Computed values

N on O's site next to Zn on In's site in bixbyite In2O3 [Ia-3] (charge +2, spin 1, on the In site with 6 O at a mean 2.19 Å, about C1 symmetry, nucleus: O with 4 In at 2.15 to 2.24 Å, 2.98 Å from the atom with the most spin) was studied in HSE06, where its ¹⁷O principal hyperfine coupling constant (smallest in magnitude) equals -1.57 MHz, its ¹⁷O A-tensor eigenvalue of intermediate magnitude equals -2.46 MHz, its largest-magnitude principal value of the ¹⁷O hyperfine tensor equals -7.21 MHz and its core correction A_1c to the ¹⁷O Fermi-contact hyperfine coupling equals 1.64 MHz. Within HSE06, Na on Mg's site next to a vacancy of Mg in MgO [Fm-3m] (charge 0, spin 3/2, about Cs symmetry, nucleus: O with 5 Mg at 2.13 to 2.22 Å, 2.9 Å from the atom with the most spin) is found to have a ¹⁷O principal hyperfine coupling constant (smallest in magnitude) of 22.5 MHz, a ¹⁷O A-tensor eigenvalue of intermediate magnitude of 23.2 MHz, a largest-magnitude principal value of the ¹⁷O hyperfine tensor of -91.0 MHz and a core correction A_1c to the ¹⁷O Fermi-contact hyperfine coupling of 32.0 MHz. Within HSE06, the (Vac(O) + F(O)) complex in hafnon (HfSiO4) (charge -2, spin 1/2, about Cs symmetry, nucleus: O with 1 Si at 1.62 Å and 2 Hf at 2.11 to 2.25 Å, 3.91 Å from the atom with the most spin, mean of 2 alike) is found to have a ¹⁷O principal hyperfine coupling constant (smallest in magnitude) of -8.95 MHz, a ¹⁷O A-tensor eigenvalue of intermediate magnitude of -9.10 MHz, a largest-magnitude principal value of the ¹⁷O hyperfine tensor of -13.4 MHz and a core correction A_1c to the ¹⁷O Fermi-contact hyperfine coupling of 0.81 MHz. The (Si(Hf) + Nb(Hf)) complex in monoclinic HfO2 (charge -2, spin 1/2, about C1 symmetry, nucleus: O with 1 Si at 1.70 Å and 2 Hf at 2.11 to 2.15 Å, 4.55 Å from the atom with the most spin) was studied in HSE06 (remark: may be spin-contaminated), where its ¹⁷O principal hyperfine coupling constant (smallest in magnitude) equals 21.4 MHz, its ¹⁷O A-tensor eigenvalue of intermediate magnitude equals 22.5 MHz, its largest-magnitude principal value of the ¹⁷O hyperfine tensor equals 45.2 MHz and its core correction A_1c to the ¹⁷O Fermi-contact hyperfine coupling equals -5.44 MHz. Within HSE06, Se on O's site in β-Ga2O3 [C2/m] (charge +1, spin 1/2, on the O site with 3 Ga at a mean 1.91 Å, about C1 symmetry, nucleus: O with 3 Ga at 1.88 to 2.03 Å, 2.56 Å from the atom with the most spin) (remark: this charge is never the stable one) is found to have a ¹⁷O principal hyperfine coupling constant (smallest in magnitude) of -43.6 MHz, a ¹⁷O A-tensor eigenvalue of intermediate magnitude of -44.6 MHz, a largest-magnitude principal value of the ¹⁷O hyperfine tensor of -150 MHz and a core correction A_1c to the ¹⁷O Fermi-contact hyperfine coupling of 29.9 MHz. Ga on Hf's site next to Si on Hf's site in HfZrO4 [Pc] (polar orthorhombic phase, Hf and Zr in alternate (001) planes, charge 0, spin 1/2, about C1 symmetry, nucleus: O with 1 Si at 1.74 Å and 1 Zr at 2.39 Å, with the most spin) was studied in HSE06 (remark: a lower, rearranged state exists), where its ¹⁷O principal hyperfine coupling constant (smallest in magnitude) equals 63.2 MHz, its ¹⁷O A-tensor eigenvalue of intermediate magnitude equals 63.6 MHz, its largest-magnitude principal value of the ¹⁷O hyperfine tensor equals -274 MHz and its core correction A_1c to the ¹⁷O Fermi-contact hyperfine coupling equals 96.2 MHz. Within HSE06, the (O(i) + Hf(Al)) complex in α-Al2O3 (charge 0, spin 1/2, about C1 symmetry, nucleus: O with 4 Al at 1.86 to 1.98 Å, 2.27 Å from the atom with the most spin) (remark: this charge is never the stable one) is found to have a ¹⁷O principal hyperfine coupling constant (smallest in magnitude) of -14.8 MHz, a ¹⁷O A-tensor eigenvalue of intermediate magnitude of -14.8 MHz, a largest-magnitude principal value of the ¹⁷O hyperfine tensor of -34.6 MHz and a core correction A_1c to the ¹⁷O Fermi-contact hyperfine coupling of 4.94 MHz. Within HSE06, the point defect Rh(Ge) in rutile GeO2 (charge +1, spin 1, about D2h symmetry, nucleus: O with 2 Ge at 1.90 to 1.91 Å and 1 Rh at 1.92 Å, 1.92 Å from the atom with the most spin, mean of 2 alike) is found to have a ¹⁷O principal hyperfine coupling constant (smallest in magnitude) of 2.12 MHz, a ¹⁷O A-tensor eigenvalue of intermediate magnitude of 6.50 MHz, a largest-magnitude principal value of the ¹⁷O hyperfine tensor of -18.2 MHz and a core correction A_1c to the ¹⁷O Fermi-contact hyperfine coupling of 7.22 MHz.